First-principles data

Q: What does ωB97M-V/SMD//B3LYP-D4 give for the first intermediate in the aqueous cleavage of the Hf-O bond of Hf(OSiH3)2(OH)-OSiH3 (a cluster model of a silicate of Hf) by H3PO4 (3 further explicit waters, etchant at 1 mol/L, a path on which the metal first binds the new group; at this point: with the bond whole and a new group other than water on the metal)?
A: The Hf-O Wiberg bond order (bond to the leaving group) is 0.66, the intrinsic atomic orbital charge on the central Hf is 1.72 e and the intrinsic atomic orbital charge on the leaving O is -0.94 e.

Q: What does HSE06 give for Rh on Ga's site in zinc-blende GaAs [F-43m] (net spin 0 μB at charge +2 and 1 μB at charge +1) (remark: one charge would lose its carrier to a band; such values missed their lab check)?
A: The emission width at 0 K (electron capture at charge +2) is 0.12 eV.

Q: What does r2SCAN give for Be hopping between interstitial positions in zirconium [No. 194] (remark: this method missed its lab check)?
A: The energy of the highest saddle above the substitutional guest is 1.30 eV.

Q: What does PBEsol on r2SCAN+rVV10 geometries give for a free-standing (100) film of 6 cation layers cut from rutile (P42/mnm) SnO2 (2×1 cell, with 2 × (O replaced by 2 F) on each face per 30 Å² cell) (remark: not checked against measurements)?
A: The surface energy (mean of both faces, relative to the crystal and free HF and H2O at 0 K) is -0.2 J/m2, the energy relative to the bulk rutile (P42/mnm) phase and free HF and H2O at 0 K is -62.3 meV per cation, the energy change from the bare film (per O replaced by 2 F, taking up HF and giving off H2O, negative if favorable) is -1.389 eV and the magnitude of the difference between its faces' vacuum levels is 0.00 eV.

Q: What does r2SCAN give for the recoil ejection of H from the surface of H-terminated Si(110) (one H per surface Si) after addition of 4.8 HCl per nm² (H recoil perpendicular to and away from the surface, site 0.81 Å below the outermost atom, 1 H–Si surface bond, cell area 1.25 nm², 0 K) (remark: this method missed its lab check on differences between elements' cohesive energies)?
A: The frozen-atom removal energy (to take neutral H far away with every atom frozen) is 3.80 eV.

Q: What does PBEsol ΔSCF on HSE06 geometries give for an In atom (bonded to 5 O at 2.01 to 2.15 Å; 3.8 Å from the defect's centre; 4.8 Å into the amorphous InGaZnO4 from the interface) at interstitial O (charge 0; 3.2 Å into the amorphous InGaZnO4 from the interface) in a stack of amorphous SiO2 on amorphous InGaZnO4 (remark: atoms' shifts narrowly missed their lab check; one small model of the interface; includes a wider rearrangement of the stack)?
A: The core-level In 3d binding-energy shift (relative to the mean line inside the amorphous InGaZnO4 without the defect) is -0.10 eV, the initial-state part of the In 3d shift (relative to the mean line inside the amorphous InGaZnO4 without the defect) is -0.13 eV and the final-state (screening) part of the In 3d shift (relative to the mean line inside the amorphous InGaZnO4 without the defect) is 0.03 eV.

Q: What does ωB97M-V//ωB97X-D3(BJ) give for the gas-phase abstraction TiF4 + GeH3 → TiF3 + GeH3F (remark: this method missed its lab check on activation energies)?
A: The activation enthalpy at 298 K (from separated reactants, doublet path) is 39.0 kJ/mol.

Task: estimate the r2SCAN result for Ge diffusing by the vacancy mechanism in tantalum mononitride [No. 189] (on the Ta sublattice, in a pair with one Ta vacancy) (remark: this method missed its lab check; may not be converged with the cell's size; a structure wasn't relaxed in its final electronic state).
Answer: activation energy of diffusion at a fixed vacancy concentration 4.29 eV

Q: What does HSE06 on r2SCAN geometries give for an O atom (bonded to 2 Ga and 2 Zn; 3.46 Å from the defect) at an O vacancy with one H 3.9 Å away (charge -1; as H on metal; the missing O was bonded to 1 In, 2 Ga and 1 Zn; the metals nearest to the vacant site are Zn at 1.5 Å, Ga at 1.8 Å, Ga at 2.1 Å, Zn at 2.6 Å and In at 3.6 Å) in amorphous In-Ga-Zn oxide (In:Ga:Zn = 2:3:1) (remark: such values missed their lab check; a learned potential made the glass; metals trap two of the electrons, and in HSE06 such forms are almost never as stable as charge +1)?
A: The quadrupole coupling C_Q of ¹⁷O is -3.34 MHz.

Task: estimate the r2SCAN result for interstitially incorporated Ni in amorphous ZnSnO$_3$ (charge state q = +2, lowest-energy site per supercell, averaged over supercells) (remark: this method missed its lab check; a learned potential made the glass).
Answer: distance from Ni to its nearest atom 1.96 Å

Q: What does r2SCAN give for Be_Ga substitutional defect at a 30° Shockley partial with Sb core in gallium antimonide [No. 216] (Burgers vector 1/6⟨112⟩, line along ⟨110⟩, glide plane (111), core structure: glide set, with its core atoms paired along the line, one defect per 17.3 Å of line) (remark: this method missed its lab check in Si; includes the potential of a charged line, which depends on the cell)?
A: The binding energy to the dislocation (positive if they attract, Fermi level 0.09 eV above the valence band) is 0.18 eV and the binding energy to the dislocation (positive if they attract, Fermi level 0.36 eV above the valence band) is 0.18 eV.

Task: estimate the r2SCAN on HSE06 geometries result for Ti on Mg's site next to a vacancy of O in MgO [Fm-3m] (charge -1, spin 3/2, about C4v symmetry, nucleus: O with 5 Mg at 2.01 to 2.12 Å and 1 Ti at 2.24 Å, 2.24 Å from the atom with the most spin, mean of 4 alike).
Answer: quadrupole coupling eQVzz/h of ¹⁷O 0.23 MHz and net spin on the atom (in its Voronoi cell) 0.069 electrons

Q: What does r2SCAN give for zinc(II) oxide [No. 186] (wurtzite phase, sheared on the (0001) plane in the [1-100] direction at a fixed pressure of −2 GPa, remaining stresses relaxed, stress and strain measured from the hydrostatically loaded crystal)?
A: The distance between the Zn-O neighbours that the load stretches most (at 35% shear strain) is 2.089 Å, the distance between the Zn-O neighbours that the load stretches most (at 36.8% shear strain) is 2.118 Å and the distance between the Zn-O neighbours that the load stretches most (at 38.5% shear strain) is 2.162 Å.

Task: estimate the DD-PBE0 on HSE06 geometries result for Ga on Ti's site next to a vacancy of O in rutile TiO2 [P42/mnm] (charge 0, spin 1/2, about C1 symmetry, nucleus: Ti with 6 O at 2.00 to 2.02 Å, with the most spin) (remark: hardly checked against measurements for such a metal; the defect's images may have set the spin's place; the orbital term is left out, and may be large).
Answer: axial ⁴⁷Ti hyperfine coupling b (A∥ = a + 2b) 9.91 MHz

Task: estimate the r2SCAN result for an O-on-N antisite next to substitutional B on the Si site in sinoite (disilicon dinitride oxide) (charge 0, C1 symmetry, atom: the defect's B, with 1 O and 2 N as neighbours).
Answer: single-atom (Einstein) wavenumber (stiffest axis, with all other atoms held) 1024 cm-1, single-atom (Einstein) wavenumber (middle axis, with all other atoms held) 923 cm-1 and single-atom (Einstein) wavenumber (softest axis, with all other atoms held) 600 cm-1

Task: estimate the ωB97M-V/SMD//B3LYP-D4 result for the first intermediate in the aqueous oxidation of the Ge-Si bond of GeH(SiH3)(OH)-SiH3 (a cluster model of SiGe) by H2O2 with F⁻ (3 further explicit waters, etchant at 1 mol/L, its parts already together, multistep oxidation; at this point: with the bond whole).
Answer: Ge-Si Wiberg bond order (bond to the leaving group) 0.86, intrinsic atomic orbital charge on the central Ge 0.38 e and intrinsic atomic orbital charge on the leaving Si 0.61 e